We ran optB88-vdW//r²SCAN+rVV10 on bis(acetylacetonato)dioxomolybdenum adsorbed on a full inhibitor layer of acetic acid (bound by AcOH + OH* → C2H3O2* + H2O; 5.4 per nm²), less one molecule per cell, on amorphous Al2O3 with 7.2 OH/nm² (slab cell with a surface area of 1.11 nm²) (remark: not checked against measurements; one patch of a glass that a learned potential made; the reference layer relaxed to a lower form; the slab has a lower form) and found that its molecular E_ads, negative for exothermic adsorption is -1.45 eV.
When (cyclopentadienyl)tris(dimethylamido)hafnium adsorbed on chlorinated monoclinic HfO2(-111) surface with 2.3 terminal and 6.9 bridging Cl atoms per nm² (lateral cell area 1.31 nm², under 10 Pa of gas) is calculated with transition-state theory on optB88-vdW//r²SCAN+rVV10 (remark: not checked against measurements; includes the strain of a crowded layer), the log10 of the equilibrium fractional coverage of the molecular (non-dissociated) precursor state at 250 °C, ignoring its reactions is -6.9.
When the reaction Hf(NMe2)4 → C8H23HfN4* + H* (by C-H scission, on the surface's metal atoms; Hf(NMe2)4 = tetrakis(dimethylamido)hafnium) at a full inhibitor layer of butanethiol (bound by BuSH → C4H9S* + ½ H2; 5.0 per nm²) on Mo(110) surface covered by half a monolayer of oxygen on triply coordinated sites in a (2×1) pattern (slab cell with a surface area of 1.82 nm²) is calculated with optB88-vdW//r²SCAN+rVV10 (remark: not checked against measurements; a higher saddle may lie on the way; an unconfirmed saddle; its electronic state is in doubt), the energy of the transition state with respect to the separated reactants is 2.73 eV, the energy barrier with respect to the adsorbed state is 3.67 eV and the ΔE_TS, inhibited minus uninhibited surface, each at its best site is 4.95 eV.
When bis(ethylcyclopentadienyl)ruthenium adsorbed on a full inhibitor layer of butylphosphonic acid (bound by BuPO3H2 → PC4H10O3* + H*; 2.8 per nm²) on wurtzite CoO(0001) with 5.7 bridging OH per nm² (a model of native cobalt oxide) (lateral cell area 1.40 nm², under 10 Pa of gas) is calculated with transition-state theory on rev-vdW-DF2//r²SCAN+rVV10 (remark: not checked against measurements; this method nearly closes the oxide's gap; with estimated vibrations), the log10 of the equilibrium fractional coverage of the molecular (non-dissociated) precursor state at 250 °C, ignoring its reactions is -6.8.